Calculated properties

trigonal InGa₂AsSb₂ (P3m1)
functional: DFT (LDA)
electronic density of states near the Fermi level (within about 0.2 eV): 0.082 states/eV per atom

rhombohedral NaSr₂TlCl₆ (R3)
functional: DFT (PBEsol)
lowest zone-center optical phonon frequency (negative if imaginary): 44.01 1/cm
mean clamped-ion dielectric constant: 2.896
direction-averaged n(0): 1.702
birefringence Δn (ne − no): -0.022

orthorhombic BaO₂ (Immm)
functional: hybrid DFT (HSE06)
calculated energy gap: 4.00 eV

InGaPAs (P3m1)
functional: BEEF-vdW
formation energy: -0.25 eV per atom

In4SbPBi2 (I-4), +3% biaxial strain in the (001) plane
functional: vdW-DF3-opt2
remark: without LO-TO splitting
highest phonon wavenumber at q = 0 (without LO–TO splitting): 266 1/cm

tetragonal Mg₄VO₅ (I4/m)
functional: rSCAN
remark: not the ground state
magnetic moment: 0.30 μB per atom

rhombohedral Ca₂Cu₃Si (R3̄m)
functional: hybrid DFT (HSE06)
lowest zone-center optical phonon frequency (negative if imaginary): 95.07 1/cm

LaLiBi2 (P4/nmm), on the lattice of LaPdBi2
functional: hybrid DFT (HSE06)
lowest zone-center optical phonon frequency (negative if imaginary): 47.58 1/cm

BaZnO2 (Cmcm), +3% biaxial strain in the (010) plane, other dimensions held
functional: rigid-ion Morse (force field)
energy relative to the unstrained structure: 15.21 meV atom⁻¹
direction-averaged in-plane stress σip (positive for tension): 4.899 GPa

trigonal Sc₃As₂S (P3̄m1), +3.6% isotropic strain within the (0001) plane
functional: hybrid DFT (HSE06)
calculated energy gap: 0.00 eV

orthorhombic Cs₂V₂Br₅Cl (Amm2)
functional: DFT (LDA)
remark: not the ground state; doubtful: the gap is so narrow that the bands may be inverted
average electron effective mass: 1.63 m₀

tetragonal BeHgZn₂Te₄ (P4̄m2)
functional: M11-L
mh* (harmonic average over directions): 0.351 m₀

SrMoF6 (P312), -0.8% biaxial strain in the (11-20) plane
functional: hybrid DFT (HSE06)
atomic volume: 17.2 Å^3/atom

rhombohedral AlAsTe₂ (R3m)
functional: PET-OMAD-S (machine-learned potential)
bulk modulus K: 41 GPa

hexagonal CoTe (P6₃/mmc)
functional: DFT (PBEsol)
remark: without LO-TO splitting
highest phonon wavenumber at q = 0 (without LO–TO splitting): 244 1/cm

rhombohedral Sr₄As₂BrI (R3̄m)
functional: HISS
calculated lowest direct bandgap: 2.477 eV
mh* (harmonic average over directions): 0.686 m₀
G_VRH: 18.32 GPa
polycrystalline Young's modulus (Hill): 45.48 GPa
C11: 61.92 GPa
C12: 17.77 GPa

orthorhombic CsVTe₃ (C222₁), at the lattice parameters of CsVSe₃
functional: DFT (PBEsol)
remark: without LO-TO splitting
highest phonon wavenumber at q = 0 (without LO–TO splitting): 338 1/cm

tetragonal LaMg₄Ge₃ (P4/mmm)
functional: PET-OMAD-S (machine-learned potential)
remark: without LO-TO splitting
highest phonon wavenumber at q = 0 (without LO–TO splitting): 278 1/cm

tetragonal Li₂BeGeSe₄ (I4̄), at the lattice parameters of Li₂BeSiSe₄
functional: DFT (PBEsol)
lowest zone-center optical phonon frequency (negative if imaginary): 69.03 1/cm
mean clamped-ion dielectric constant: 6.318
direction-averaged n(0): 2.514
birefringence Δn (ne − no): 0.090

tetragonal In₂NAs (P4̄m2)
functional: DFT (LDA)
electronic density of states near the Fermi level (within about 0.2 eV): 0.196 states/eV per atom
average Fermi velocity: 2.956 10⁵ m/s

tetragonal Hf₂Ru (P4/mmm), at the lattice parameters of Ta₂Ru
functional: DFT (LDA)
electronic density of states near the Fermi level (within about 0.2 eV): 0.677 states/eV per atom

orthorhombic Al₃GaSb₂Bi₂ (Fmm2), -3% [010] uniaxial strain
functional: hybrid DFT (HSE06)
calculated energy gap: 0.66 eV

CaMgLaAg (F-43m)
functional: DFT (PBEsol)
formation energy: -0.15 eV per atom

BaPtO3 (Cmcm)
functional: DFT (PBEsol)
atomic volume: 13.4 Å^3/atom

chalcopyrite CuInTe₂, -0.5% isotropic strain within the (110) plane
functional: DFT (PBEsol)
remark: without LO-TO splitting
highest phonon wavenumber at q = 0 (without LO–TO splitting): 183 1/cm

cubic NiIn₂ (Fm3̄m), +2% isotropic strain within the (001) plane
functional: vdW-DF3-opt1
electronic density of states near the Fermi level (within about 0.2 eV): 0.447 states/eV per atom
average Fermi velocity: 9.578 10⁵ m/s
energy relative to the unstrained structure: 7.620 meV atom⁻¹
direction-averaged in-plane stress σip (positive for tension): 3.028 GPa

rhombohedral BeHg₃SeTe₃ (R3m)
functional: PET-OMat-S (machine-learned potential)
atomic volume: 31.7 Å^3/atom

monoclinic InGa₃Al₂As₆ (Cm)
functional: HISS+SOC
atomic volume: 23.4 Å^3/atom

hexagonal V₃Ag₄ (P6/mmm)
functional: OFR2
atomic volume: 15.2 Å^3/atom

triclinic ZrSn₇O₁₆ (P1)
functional: DFT (PBEsol)
remark: doubtful: the cell isn't fully relaxed
εs: 18.5

orthorhombic V₄AlMo₃ (Fmmm)
functional: hybrid DFT (HSE06)
bulk modulus K: 227 GPa

tetragonal WCuNi₂ (I4̄m2), at the lattice parameters of WPtNi₂
functional: EAM (force field)
remark: without LO-TO splitting
highest phonon wavenumber at q = 0 (without LO–TO splitting): 242 1/cm